Calculated properties

We ran r²SCAN on HfZr2Ru5B2 (P4/mbm) and found that its states at the Fermi level per eV per atom of its element (Hf 5d) is 0.32, its states at the Fermi level per eV per atom of its element (Zr 4d) is 0.49, its states at the Fermi level per eV per atom of its element (Ru 4d) is 0.57 and its states at the Fermi level per eV per atom of its element (B 2p) is 0.19. We ran r2SCAN+rVV10 shifted to the HSE06 gap on Rb2Hg2CrBr4 (I4/mmm) and found that its refractive index at 589 nm (across c) is 2.32 and its refractive index at 589 nm (along c) is 3.77. We ran r2SCAN+U on Li2AgCrCl6 (R3) and found that its mean Bader basin volume (Li) is 3.7 Å³, its mean Bader basin volume (Ag) is 19.2 Å³, its mean Bader basin volume (Cr) is 9.3 Å³ and its mean Bader basin volume (Cl) is 27.8 Å³. We ran r²SCAN on Sc2RhZn (Pmma) and found that its width of hyperbolic range is 0.00 eV and its mean interband ε2 from 800 to 2500 nm is 34. When Na3TlAs2 (Ibam) is calculated with r2SCAN+rVV10, the theoretical band gap is 1.3 eV. We ran r²SCAN on Mg2GaSbO6 (R3) and found that its bulk over shear modulus is 1.90, its longitudinal sound speed is 7.63 km/s, its transverse sound speed is 4.24 km/s, its mean sound speed is 4.72 km/s, its Debye temperature is 645 K and its minimum lattice thermal conductivity is 1.9 W/(m K). When Ti4V2Al3C3 (C2/c) is calculated with r²SCAN, the resistivity times mean free path along worst axis is 23.2 ×10⁻¹⁶ Ω m². We ran r²SCAN on Bi4Ru2O11 (P-1) and found that its mean electron effective mass is 0.62 m_e.